Computed values

[HSE06 on r2SCAN geometries] non-crystalline In-Ga oxide of metal composition In:Ga = 1:1, In atom (bonded to 4 O; to 5 O without the defect; 2.38 Å from the defect) at an O vacancy (charge +2; the missing O was bonded to 3 In and 1 Ga; nearest metals In at 2.4 Å, In at 2.4 Å, Ga at 2.5 Å, In at 2.6 Å and Ga at 3.1 Å) (remark: such values missed their lab check, which had only other elements; a learned potential made the glass; includes a lasting rearrangement of the glass): indium-115 quadrupolar coupling C_Q = 277 MHz
[r2SCAN meta-GGA] non-crystalline In-Zn oxide of metal composition In:Zn = 5:1, In atom (bonded to 5 O at 2.05 to 2.19 Å), non-defective cell, melt-quench realization 7 (remark: such values missed their lab check, which had only other elements; a learned potential made the glass; the sign means little, as η is near 1): indium-115 quadrupolar coupling C_Q = 164 MHz, quadrupolar asymmetry = 0.97
[HSE06 on r2SCAN geometries] non-crystalline In-Ga oxide of metal composition In:Ga = 1:2, In atom (bonded to 6 O; to 5 O without the defect; 3.48 Å from the defect) at an O vacancy (charge +2; the missing O was bonded to 2 In and 2 Ga; nearest metals In at 2.0 Å, Ga at 2.3 Å, Ga at 2.4 Å, In at 2.5 Å and In at 3.5 Å) (remark: such values missed their lab check, which had only other elements; a learned potential made the glass; the sign means little, as η is near 1): indium-115 quadrupolar coupling C_Q = -176 MHz
[LAK on r2SCAN geometries] non-crystalline In-Ga oxide of metal composition In:Ga = 2:1, In atom (bonded to 6 O; 3.64 Å from the defect) at interstitial H (charge -1; as H on metal; nearest metals In at 2.0 Å, In at 2.0 Å, Ga at 3.0 Å, Ga at 3.2 Å and In at 3.5 Å) (remark: such values missed their lab check, which had only other elements; a learned potential made the glass; usually not the lowest form at this charge; includes a lasting rearrangement of the glass): indium-115 quadrupolar coupling C_Q = 92 MHz